* the transition state in the aqueous cleavage of the Ge-Ge bond of Ge(GeH3)(OH)2-GeH3 (a cluster model of germanium) by water, no further explicit waters, etchant at 1 mol/L, direct path with no adduct; at this point: Ge-O forms, Ge-Ge breaks and H transfer: ωB97M-V/SMD//B3LYP-D4 Ge–Ge(leaving group) Wiberg bond index 0.23, IAO charge on the central Ge atom 1.26 e, net atomic charge of the leaving Ge from IAO population analysis -0.33 e, Wiberg index of the developing Ge···O bond 0.44
* transition state in the aqueous cleavage of the Ge-Ge bond of Ge(GeH3)3-GeH3 (a cluster model of germanium) by HF2⁻ with NH4⁺, 3 further explicit waters, etchant at 1 mol/L, its parts already together, direct path with no adduct; at this point: Ge-F forms, Ge-Ge breaks and H transfer: ωB97M-V/SMD//B3LYP-D4 Ge–Ge(leaving group) Wiberg bond index 0.27, IAO charge on the central Ge atom 0.34 e, net atomic charge of the leaving Ge from IAO population analysis -0.24 e, Wiberg index of the developing Ge···F bond 0.41
* first transition state in the aqueous cleavage of the Ge-Ge bond of Ge(GeH3)2(OH)-GeH3 (a cluster model of germanium) by NH2O⁻, 3 further explicit waters, etchant at 1 mol/L, associative path; at this point: Ge-O forms and H transfer: ωB97M-V/SMD//B3LYP-D4 Ge–Ge(leaving group) Wiberg bond index 0.96, IAO charge on the central Ge atom 0.46 e, net atomic charge of the leaving Ge from IAO population analysis 0.26 e, Wiberg index of the developing Ge···O bond 0.12
* third transition state in the aqueous oxidation of the Ge-Ge bond of GeH(OH)2-GeH3 (a cluster model of germanium) by H2O2 with HF, 3 further explicit waters, etchant at 1 mol/L, its parts already together, multistep oxidation; at this point: Ge-O forms, Ge-Ge breaks, O-O breaks and 2 H transfers: ωB97M-V/SMD//B3LYP-D4 Ge–Ge(leaving group) Wiberg bond index 0.65, IAO charge on the central Ge atom 1.19 e, net atomic charge of the leaving Ge from IAO population analysis 0.24 e